PBEsol + Landauer transport predicts that the fcc Rh Σ7(321)[-111] symmetric tilt GB with Ag solute (sitting substitutionally on Rh positions, solute excess counted as 1.23 solute atoms per nm²) (remark: the same calculation in r2SCAN missed its lab check on pure metals' clean boundaries; may not be converged) has a specific resistance added to the clean boundary's of 0.008 fΩ m², a specific resistance of 0.515 fΩ m², a mean electron reflection probability of 54.2 % and a Landauer conductance per area of 1.052 ×10¹⁵ S/m².
r²SCAN molecular dynamics gives the recoil ejection of Br from the surface of bare buckled-dimer Si(100)-p(2×2) + Br (8.5 nm⁻²) (kick along the outward normal to the Br atom, which has 1 Br-Si bond to the surface and is outermost, 1.18 nm² cell at 0 K, one trajectory after a recoil of 3.668 eV, the departing fragment being the kicked atoms with any ligands that hung on them, less any that have broken away) a rise of the departing fragment (at 356.63 fs) of 3.51 Å and a rise of the departing fragment (at 436.13 fs) of 4.00 Å.
rev-vdW-DF2 gives the reaction Ni(CH2CHCH2)(Cp)* → Ni(Cp)* + CH2CHCH2* on Ni-terminated δ-Ni2Si(100) (axes b < a < c) precovered with 5.7 CH3 per nm² (1.05 nm² cell) (remark: this method missed its lab check on clean surfaces' barriers; the layer rearranges into a higher form than its reference, and a lower one may exist; it binds differently on the clean surface; the clean surface's value is doubtful) an energy of the transition state less that on the clean surface, both relative to the gas of 3.74 eV.
transition-state theory on rev-vdW-DF2//r²SCAN+rVV10 gives the reaction O-Mn(EtCp)* + N2H4 → O-Mn(NHNH2)* + EtCpH (co-reactant's ligand exchange; following O-H* + Mn(EtCp)2 → O-Mn(EtCp)* + EtCpH; the grafted Mn is bonded to one O and one OH of the surface) on α-cristobalite SiO2(101) with 4.9 single silanols per nm² (1.63 nm² cell) (remark: r2SCAN+rVV10 missed its lab check on barriers; the products lie above the transition state) a log10 of the rate constant of crossing the barrier in s⁻¹ (from the adsorbed state, 300 °C) of 5.5 and a log10 of the rate constant of crossing the barrier in s⁻¹ (from the adsorbed state, 400 °C) of 6.5.
r²SCAN predicts that a Zn atom (bonded to 3 O; to 4 O without the defect; 1.78 Å from the defect) at an O vacancy (charge 0; the missing O was bonded to 1 Ga and 2 Zn; nearest metals Ga at 1.5 Å, Zn at 1.5 Å, Zn at 1.8 Å, Ga at 3.1 Å and Zn at 3.2 Å) in non-crystalline Ga-Zn oxide of metal composition Ga:Zn = 1:5 (remark: such values missed their lab check; a learned potential made the glass) has a quadrupole coupling C_Q of ⁶⁷Zn of 17.9 MHz and a field-gradient asymmetry η of 0.61.
DD-r²SCAN gives a nearest-neighbor Sc_Hf–Ta_Hf pair in monoclinic hafnium oxide [P21/c, no. 14] (most stable configuration of each charge state) (remark: not checked against measurements) a relaxation volume (charge -1, Fermi level at the valence band top) of 0.1 Å³ and a relaxation volume (charge -1, Fermi level at the conduction band bottom) of -1.1 Å³.
r²SCAN gives Ar migration by the interstitial mechanism in Ir [Fm-3m] (at the highest saddle for diffusion in three dimensions, Ar next to 4 Ir, host Ir displaced off the lattice sites) a shortest Ar-Ir distance of 2.14 Å and a distance of Ar from the nearest ideal Ir site (a vacated one) of 1.07 Å.
r²SCAN+rVV10 gives the band of the O-H stretch of OH bonded to two Al (the lower in wavenumber of 2 such; one mode per cell) at the reacting site before the step O-H* + Ru(EtCp)2 → O-Ru(EtCp)* + EtCpH on hydroxyl-terminated α-Al2O3(0001) (15.3 μ-OH/nm²) (1.4 nm² supercell) (remark: not checked against measurements) an infrared intensity (per cell, field normal to the surface) of 7.3 km/mol.